First-principles data

According to r2SCAN+rVV10, a shorted capacitor of tetragonal (P4mm) KNbO3 (001) between VN(001) electrodes (16 cation planes thick, ending in NbO2 below and KO above, rock-salt VN strained to fit the film, started as one domain, polarized toward the top interface, polarity named as it started, planes counted from the interface that the polarization points away from) (remark: not checked against measurements; the film split into two opposed domains, so its polarization and field are only means) has a PDOS of cation plane 13 at the Fermi level of 0.57 per eV per cation, a PDOS of cation plane 14 at the Fermi level of 0.0048 per eV per cation, a PDOS of cation plane 15 at the Fermi level of 0.34 per eV per cation and a PDOS of cation plane 16 at the Fermi level of 0.021 per eV per cation.

According to rev-vdW-DF2, the reaction SiHCl3* → SiCl3* + H* on Ni/Si-terminated NiSi(111) precovered with 1.7 CH2CHCH2 per nm² (1.16 nm² cell) (remark: this method missed its lab check on clean surfaces' barriers; any barrier to entering the layer is left out) has an energy of the activated complex relative to the reactant in the gas phase of -0.27 eV.

At the r2SCAN+rVV10 level, Ca and Hf co-doped wurtzite GaN (16.7% and 16.7% of cation sites, respectively) ((0001) film with εxx = εyy = 0% in the film plane, one Ga32Ca8Hf8N48 SQS supercell, all dipoles reversed together via the layered hexagonal structure) (remark: this method missed its lab check; real films switch at far lower fields) shows a homogeneous-switching coercive field from the path's steepest slope, forward of 27.1 MV/cm and an intrinsic coercive field from max. dE/dP along the path, backward switching of 28.0 MV/cm.

At the r2SCAN on r2SCAN+rVV10 geometries level, Gd in place of Hf paired with a vacancy of O at the 180° domain wall on (100) in polar orthorhombic (Pca21) HfO2 (with the tetragonal pattern reversed and the polar layers in register, charge +1, defect at (0, 0, 0) and (0.25, -0.25, 0.25) of the non-polar parent's cell, 3-fold O site, one defect per 51 Å² of wall, wall moving with oxygen crossing the cation plane) (remark: not checked against measurements) shows a total barrier to moving the same area of domain wall with no defect present of 0.090 eV.

According to HSE06 hybrid DFT, a Nb-for-Hf substitution next to a Sr-for-Hf substitution (Nb_Hf–Sr_Hf) in monoclinic hafnium(IV) oxide (charge 0, spin 1/2, about C1 symmetry, nucleus: Hf with 7 O at 2.03 to 2.22 Å, 3.08 Å from the atom with the most spin) (remark: this charge is never the stable one; the isotropic part lacks core polarization) has a hafnium-177 hyperfine interaction tensor eigenvalue closest to zero of -6.64 MHz, an intermediate-magnitude principal value of the ¹⁷⁷Hf hyperfine tensor of -6.75 MHz and a principal component of A(¹⁷⁷Hf) with the largest absolute value of -7.69 MHz.

At the HSE06 hybrid DFT level, a Si-for-Ga substitution next to a Zn-for-Ga substitution (Si_Ga–Zn_Ga) in β-gallium sesquioxide [C2/m] (charge +1, spin 1/2, on the Ga site with 4 O at a mean 1.84 Å and the Ga site with 4 O at a mean 1.84 Å, about C1 symmetry, nucleus: Ga with 4 O at 1.82 to 1.87 Å, 3.26 Å from the atom with the most spin) shows an integrated spin magnetization in the atom's Voronoi volume of -0.003 electrons, a s-orbital spin population in the atom's PAW sphere of -0.002 electrons, a Np↑ − Np↓ in the atom's PAW sphere of -0.003 electrons and an integrated d spin density inside the atomic PAW sphere of 0.001 electrons.

At the r2SCAN+rVV10 level, the band of the C-H stretch of CH3 bonded to three Mo (the highest in wavenumber of 3 such; one mode per cell) at the reacting site after the step InMe3 → InMe2* + Me* on clean Mo(110) (1.1 nm² surface cell) (remark: such values missed their lab check in r2SCAN+rVV10; the product may have lower forms) shows a harmonic frequency of 2896 1/cm, a 0→1 transition wavenumber (Morse oscillator estimate) of 2753 1/cm and an ω_harm (D in place of H) of 2130 1/cm.

According to r2SCAN+rVV10, Nb_4 on the (101) face of α-cristobalite SiO2, single silanol number 4.9 OH/nm² (lowest-energy non-flat-lying structure) (remark: a lower structure may have been missed; the heaped form may be barely stable, or a saddle) has a closest Nb···Nb contact within the cluster of 2.26 Å, a closest contact with a surface O atom of 2.30 Å, a qB(cluster) of 0.26 e, a Hirshfeld-partitioned net spin moment on the supported cluster of 1.7 μ_B and a cluster–support adhesion energy, E_adh (gas-phase cluster fixed in the adsorbed geometry as reference, positive for binding) of 1.91 eV.

According to r2SCAN+rVV10//rev-vdW-DF2, the surface reaction PF2_ads → PF_ads + F_ads on CoSi2(110), Co/Si termination (remark: not checked against measurements) has a reaction energy at infinite separation of the adsorbed species of -0.54 eV.

According to r2SCAN meta-GGA, an N dangling bond (backed by two Si) with S in place of the N near the interface of nitrided SiO2 on Si(110) (0.2 Å on the silicon side of interface no. 2) (remark: one site in one model; the defect moves or rebonds away from this site; not checked against measurements) has a passivation reaction energy (negative if exothermic) exchanging atoms with orthorhombic S8 and N2 molecules (Fermi level at mid-gap of Si) of 0.27 eV.

At the HSE06 on r2SCAN+rVV10 geometries level, Li and Ta co-doped wurtzite AlN (4.17% and 4.17% of cation sites, respectively) (0 GPa, one Al44Li2Ta2N48 quasirandom supercell, spatially uniform +P to −P switching through P6_3/mmc) shows a calculated band gap (at the transition state) of 3.0 eV.

According to r2SCAN meta-GGA, S_i diffusion in cubic Ni3Si (trinickel silicide) [Pm-3m] (at the energy maximum along the 3D migration pathway, S 6-fold coordinated by Ni, host Ni pushed off regular sites) has a shortest sulfur-nickel distance of 1.96 Å, a distance from S to the nearest ideal Ni lattice site (vacant) of 0.83 Å and a S hop length of 1.30 Å.

At the r2SCAN ΔSCF on r2SCAN+rVV10 geometries level, a Cl atom (in Cl3Zr; bonded to Zr; one of 3 alike) of the adsorbed product of the step Si-H* + ZrCl4 → Si-ZrCl3* + HCl on H-terminated Si0.5Ge0.5(100)-(2×1) (one H per dimer atom) (areal coverage of 0.82 per square nanometer) (remark: not checked against measurements; one random arrangement of the alloy; the product may have lower forms) shows a Cl 2p3/2 XPS chemical shift referenced to the Cl atom bonded to Zr in the free ZrCl4 molecule of -2.03 eV, a Cl 2p3/2 CLS in the initial-state approximation, relative to Cl bonded to Zr in isolated ZrCl4 molecules of -0.29 eV and a Cl 2p3/2 BE shift due to final-state effects, referenced to Cl bound to Zr in ZrCl4 vapor of -1.74 eV.

According to LAK on r2SCAN geometries, an H atom (of a hydroxyl; nearest O at 0.983 and 1.76 Å; its O has In at 2.34 Å (which has 6 O), In at 2.37 Å (6 O), In at 2.38 Å (5 O), In at 2.48 Å (6 O)) at interstitial H (charge -1; as a hydroxyl; nearest metals In at 2.4 Å, In at 2.6 Å, In at 2.6 Å, In at 2.9 Å and In at 2.9 Å) in In2O3 in the amorphous phase (remark: such values missed their lab check, which had only other elements; a learned potential made the glass; it may ionize in a larger cell; metals trap two of the electrons, and in HSE06 such forms are almost never as stable as charge +1; includes a lasting rearrangement of the glass) has a ²H quadrupolar coupling constant (C_Q) of 0.232 MHz and an asymmetry parameter of the nuclear quadrupole interaction of 0.01.

According to optB88-vdW//rev-vdW-DF2, the HCOOH* → CHOH* + O* step on the (0001) facet of Ru precovered with 2.9 TMM per nm² (1.02 nm² cell, tmm: trimethylenemethane) (remark: not checked against measurements; an adsorbed state may be short-lived) has a reaction energy at infinite separation of the adsorbed species of -0.12 eV.

According to LAK on r2SCAN geometries, ZnO (P63mc) with I on 1.39% of the O sites (5.9×10²⁰ cm⁻³) (periodic array of neutral dopants, at the undoped r2SCAN lattice, no spin-orbit coupling) (remark: not checked against measurements) has a Fermi energy measured from the bottom of the conduction band in the dopant-free host with as many added electrons and a uniform neutralizing background of 0.836 eV.